Calculated properties

## monoclinic HfO2 (P21/c), vanadium (V, which isn't a vacancy) on Hf's site, charge -1, spin 1, about C1 symmetry, nucleus: V with 7 O at 2.02 to 2.30 Å, part of the defect and with the most spin
PBEsol on HSE06 geometries results
N↑ − N↓ in the atom's Voronoi cell: 1.832 electrons

## 4H-silicon carbide (P63mc), point defect Au_i, 4H polytype, charge 0, spin 1/2, about C1 symmetry, nucleus: Si with 4 C at 1.85 to 1.91 Å and 1 Si at 2.45 Å, 2.45 Å from the atom with the most spin
PBEsol on HSE06 geometries results
remark: this charge is never the stable one
N↑ − N↓ in the atom's Voronoi cell: 0.035 electrons

## diamond cubic silicon, S_Si–Ga_Si complex, charge 0, spin 1/2, about C3v symmetry, nucleus: Si with 4 Si at 2.36 Å, 5.88 Å from the atom with the most spin, mean of 3 alike
PBEsol on HSE06 geometries results
remark: probably depends on the cell's size
N↑ − N↓ in the atom's Voronoi cell: 0.005 electrons

## HZO (Pc), Ga_Hf–Al_Zr complex, polar orthorhombic phase, Hf and Zr in alternate (001) planes, charge -1, spin 1/2, about C1 symmetry, nucleus: Hf with 7 O at 2.02 to 2.27 Å, 3.23 Å from the atom with the most spin
PBEsol on HSE06 geometries results
remark: this charge is never the stable one
N↑ − N↓ in the atom's Voronoi cell: -0.002 electrons